zinc-blende GeSi, S substitutional on Ge
functional: r²SCAN with HSE06 band edges
remark: a further charge may be stable
max. stable charge state q: 2 e
lowest thermodynamically stable charge state: 0.00 e

monoclinic As2Se3 (P21/c), Ga on As's site, on the 4e site with 3 Se neighbours at a mean 2.42 Å
functional: DD-RSH-CAM
remark: a further charge may be stable; a charge may not be stable
max. stable charge state q: 0.00 e

B4C (Cm), Si interstitial
functional: r²SCAN with HSE06 band edges
remark: a lower state may be missing
max. stable charge state q: 4 e

3C-SiC, N interstitial
functional: r²SCAN with HSE06 band edges
remark: a lower state may be missing
max. stable charge state q: 2 e
lowest thermodynamically stable charge state: 0.00 e

ferroelectric LiTaO3 (R3c), Cu substitutional on Li
functional: HSE06
remark: the carriers may be the host's own; a charge may not be stable; this method missed its lab check
max. stable charge state q: 4 e

CuAu-ordered GaAlAs2 (P-4m2), Sn substitutional on Al, an ordered alloy
functional: r²SCAN with HSE06 band edges
remark: this method missed its lab check
max. stable charge state q: 1 e
lowest thermodynamically stable charge state: 0.00 e

alpha-Si3N4, As interstitial
functional: HSE06
remark: a lower state may be missing; a further charge may be stable; this method missed its lab check
max. stable charge state q: 3 e
lowest thermodynamically stable charge state: -3 e

monoclinic HfO2, La substitutional on Hf
functional: DD-RSH-CAM
remark: this method missed its lab check
max. stable charge state q: 1 e
lowest thermodynamically stable charge state: -1 e

zinc-blende GaP (F-43m), Sb on Ga's site
functional: HSE06
max. stable charge state q: 2 e

diamond-cubic Ge (Fd-3m), Se on Ge's site
functional: r²SCAN with HSE06 band edges
remark: a further charge may be stable; a charge may not be stable; this method missed its lab check
max. stable charge state q: 2 e

alpha-Al2O3 (R-3c), Gd on Al's site
functional: DD-RSH-CAM
remark: the carriers may be the host's own; a charge may not be stable
max. stable charge state q: 2 e

Dy2O3 (Ia-3), C on O's site
functional: DD-RSH-CAM
remark: a further charge may be stable
max. stable charge state q: 4 e
lowest thermodynamically stable charge state: -2 e